According to DFT-r2SCAN, the 121Sb Mössbauer parameters of Pt6La2Sb [C2/m] has an isomeric shift of Sb referred to InSb of 2.81 mm/s, a Sb quadrupole coupling constant of -1.39 mm/s, a principal EFG component Vzz at the Sb site of 3.17 ×10²¹ V/m² and a Sb quadrupolar asymmetry parameter ηQ of 0.45.
According to r2SCAN+rVV10, the 121Sb Mössbauer parameters of BiY2Sb [I4_1/amd] has an isomeric shift of Sb referred to InSb of 1.49 mm/s, a Sb quadrupole coupling constant of 0.51 mm/s, a principal EFG component Vzz at the Sb site of -1.16 ×10²¹ V/m² and a Sb quadrupolar asymmetry parameter ηQ of 0.00.
According to DFT-r2SCAN, the 121Sb Mössbauer parameters of In2Ti8Sb [C2/m] has an isomeric shift of Sb referred to InSb of 2.78 mm/s, a Sb quadrupole coupling constant of -1.93 mm/s, a principal EFG component Vzz at the Sb site of 4.40 ×10²¹ V/m² and a Sb quadrupolar asymmetry parameter ηQ of 0.73.
At the DFT-r2SCAN level, the 121Sb Mössbauer parameters of ZnZr3Hf3Sb2 [P-62m] shows an isomeric shift of Sb referred to InSb of 2.28 mm/s, a Sb quadrupole coupling constant of -0.97 mm/s, a principal EFG component Vzz at the Sb site of 2.21 ×10²¹ V/m² and a Sb quadrupolar asymmetry parameter ηQ of 0.00.
At the DFT-r2SCAN level, the 121Sb Mössbauer spectrum of Y5Zn2Sb [I4/mcm] shows an isomeric shift of Sb referred to InSb of 1.73 mm/s, a Sb quadrupole coupling constant of 2.75 mm/s, a principal EFG component Vzz at the Sb site of -6.28 ×10²¹ V/m² and a Sb quadrupolar asymmetry parameter ηQ of 0.00.
According to DFT-r2SCAN, the 121Sb Mössbauer parameters of PtPrSb [P6_3mc] has an isomeric shift of Sb referred to InSb of 2.02 mm/s, a Sb quadrupole coupling constant of 3.23 mm/s, a principal EFG component Vzz at the Sb site of -7.36 ×10²¹ V/m² and a Sb quadrupolar asymmetry parameter ηQ of 0.00.
At the DFT-r2SCAN level, the 121Sb Mössbauer spectrum of Sc5Au2Sb [I4/mcm] shows an isomeric shift of Sb referred to InSb of 1.70 mm/s, a Sb quadrupole coupling constant of 3.33 mm/s, a principal EFG component Vzz at the Sb site of -7.59 ×10²¹ V/m² and a Sb quadrupolar asymmetry parameter ηQ of 0.00.
According to r2SCAN+rVV10, the 121Sb Mössbauer parameters of SbPOF8 [P2_1/c] has an isomeric shift of Sb referred to InSb of 9.92 mm/s, a Sb quadrupole coupling constant of -5.28 mm/s, a principal EFG component Vzz at the Sb site of 12.1 ×10²¹ V/m² and a Sb quadrupolar asymmetry parameter ηQ of 0.24.